First-principles data

Within PET-OMat-S (machine-learned potential), tetragonal CuAgLa₂ (P4/mmm) is found to have a c44 of 19.20 GPa, a ν_VRH of 0.335, a polycrystalline longitudinal elastic wave velocity v_l of 3.248 km s⁻¹, a v_t (polycrystal) of 1.618 km s⁻¹ and a Θ_D (elastic) of 181.9 K.
Within PET-MAD-S 1.6 (machine-learned potential), monoclinic Sn₄PbS₅ (C2/m) is found to have an E_form of -0.48 eV atom⁻¹.
orthorhombic AlPt₄Ti (Cmmm) was studied in EAM (force field) (remark: doubtful: it relaxed to a cell whose proportions differ from the given one's by over 8%), where its B_0 equals 197 GPa.
monoclinic SnH₄ (stannane) (C2/c) (at a pressure of 1 GPa) was studied in rVV10, where its average volume per atom equals 12.9 Å³/atom.
HRhS2 (Pmn21) was studied in BEEF-vdW, where its min. optical phonon freq. at Γ (imag. as negative) equals 83.84 cm-1.
trigonal Al₂SrGe₂O₈ (P3̄) was studied in GGA-PBEsol, where its c33 equals 127.4 GPa, its c44 equals 28.35 GPa, its ν_VRH equals 0.325, its polycrystalline longitudinal elastic wave velocity v_l equals 6.097 km s⁻¹, its v_t (polycrystal) equals 3.103 km s⁻¹ and its Θ_D (elastic) equals 423.5 K.
Within r²SCAN, La3Zn2 (Immm) is found to have an average volume per atom of 28.2 Å³/atom.
Within GGA-PBEsol, orthorhombic W₃MnB₈ (Fmmm) (remark: not the ground state) is found to have an E_form of -0.18 eV atom⁻¹.
rhombohedral In₄HgSb₄S (R3m) was studied in mBEEF (remark: doubtful: the cell isn't fully relaxed), where its calculated band gap equals 0.00 eV.
tetragonal Cu₂BeSiTe₄ (I4̄) was studied in r²SCAN, where its harmonic average of the effective mass of holes over crystal directions equals 0.243 mₑ.
orthorhombic Al₂CuCo (Cmme) was studied in GGA-PBEsol (remark: doubtful), where its ρ(300 K) equals 17.3 μΩ cm.
tetragonal ZnCo₂Sc₃ (P4/mmm) was studied in HISS, where its net magnetization equals 0.13 μB per atom.
In4PAs2Sb (I-4) was studied in r²SCAN, where its E_form equals -0.33 eV atom⁻¹.
monoclinic SnZrHf₂Se₆S₂ (C2) was studied in rVV10, where its E_form equals -1.09 eV atom⁻¹.
Within GGA-PBEsol, cubic InPdTiLi (F4̄3m) is found to have a calculated band gap of 0.64 eV.
Within r²SCAN, TiNbMoCu (F-43m) is found to have an average volume per atom of 15.5 Å³/atom.
tetragonal Bi₂Zn₂RbCs (P4mm) was studied in MACE-MPA-0 (machine-learned potential), where its B_0 equals 15 GPa.
Na2CdZnP2 (P-6m2) was studied in GGA-PBEsol, where its min. optical phonon freq. at Γ (imag. as negative) equals -26.46 cm-1.
Within HSE, Sr2Ag (I4/mmm) (remark: doubtful) is found to have a mean density of states in a window of roughly ±0.2 eV centred on E_F of 0.784 states/eV per atom.
Within DFT-LDA, V2PdN (P63/mmc) (remark: doubtful: it includes the strain energy of another functional's geometry) is found to have an E_form of -0.94 eV atom⁻¹.
rhombohedral RuLi₂Br₆ (R3̄) was studied in r²SCAN+rVV10, where its average volume per atom equals 24.5 Å³/atom.
Within HSE, MgScNi (I4mm) is found to have a B_0 of 64 GPa.
cubic AlCuPdIr (F4̄3m) (uniaxially strained by +1% along [110]) was studied in MACE-MPA-0 (machine-learned potential), where its average volume per atom equals 13.7 Å³/atom.
Within HSE, monoclinic Li₃Fr₂Cl₅ (C2/m) (remark: without LO-TO splitting) is found to have a top zone-centre optical mode of 384 cm-1.